Calculated properties

Crystal, Case, Method, Remark, Result
amorphous Al2O3 surface with an OH density of 7.2 nm⁻², "reaction O-H* + MoO2Cl2 → O-MoO2Cl* + HCl at a full inhibitor layer of methanesulfonic acid (bound by MeSO3H + OH* → CH3SO3* + H2O; 3.6 per nm²), 1.11 nm² supercell, gas pressure 10 Pa", transition-state theory on HSE06-D3(BJ)//r2SCAN+rVV10, not checked against measurements; one patch of a glass that a learned potential made; the slab has a lower form; with estimated vibrations, "log10 of the net rate per site in s⁻¹ at 250 °C, for this reaction in the absence of competing ones -11.5; log10 of the net rate per site in s⁻¹ at 400 °C, for this reaction in the absence of competing ones -9.0; log10 of the net rate per site in s⁻¹ at 550 °C, for this reaction in the absence of competing ones -7.3"
amorphous SiO2 surface with an OH density of 4.1 nm⁻², "reaction Si(OH)(OtBu)3 → C12H27O4Si* + H* (by O-H scission, opening one of the surface's Si-O bonds; Si(OH)(OtBu)3 = tris(tert-butoxy)(hydroxy)silane), 1.45 nm² supercell, gas pressure 10 Pa", transition-state theory on r2SCAN+rVV10, "this method missed its lab check on sticking probabilities; one patch of a glass that a learned potential made; the product can fall back, so it assumes a further step that takes 1 s; the slab has a lower form", "log10 of the net rate per site in s⁻¹ at 150 °C, for this reaction in the absence of competing ones -1.6; log10 of the net rate per site in s⁻¹ at 250 °C, for this reaction in the absence of competing ones -2.0; log10 of the net rate per site in s⁻¹ at 350 °C, for this reaction in the absence of competing ones -4.3; log10 of the net rate per site in s⁻¹ at 450 °C, for this reaction in the absence of competing ones -5.9"
chlorinated (-111) face of monoclinic-phase HfO2 with 2.3 singly coordinated and 6.9 bridging Cl ligands per nm², "reaction Cl* + SiMe3(NMe2) → NMe2* + SiMe3Cl (SiMe3(NMe2) = (dimethylamino)trimethylsilane), 1.31 nm² supercell, gas pressure 10 Pa", transition-state theory on HSE06-D3(BJ)//r2SCAN+rVV10, r2SCAN+rVV10 missed its lab check on sticking probabilities; includes the strain of a crowded layer, "log10 of the net rate per site in s⁻¹ at 150 °C, for this reaction in the absence of competing ones -34.2; log10 of the net rate per site in s⁻¹ at 250 °C, for this reaction in the absence of competing ones -28.3; log10 of the net rate per site in s⁻¹ at 350 °C, for this reaction in the absence of competing ones -24.3; log10 of the net rate per site in s⁻¹ at 450 °C, for this reaction in the absence of competing ones -21.4"
amorphous Si3N4 with surface densities of 4.3 NH2 and 4.3 NH per nm², "reaction [C5H7O2]* + HfCl4 → Cl* + [C5H7O2]HfCl3 at a full inhibitor layer of acetylacetone (enol) (bound by Hacac + NH2* → C5H7O2* + NH3; 3.4 per nm²), 1.16 nm² supercell, gas pressure 10 Pa", transition-state theory on optB88-vdW//r2SCAN+rVV10, not checked against measurements; its edge-sharing tetrahedra may be unusually reactive; one patch of a glass that a learned potential made; the slab has a lower form; with estimated vibrations, "log10 of the net rate per site in s⁻¹ at 150 °C, for this reaction in the absence of competing ones -23.6; log10 of the net rate per site in s⁻¹ at 250 °C, for this reaction in the absence of competing ones -17.5; log10 of the net rate per site in s⁻¹ at 350 °C, for this reaction in the absence of competing ones -14.9"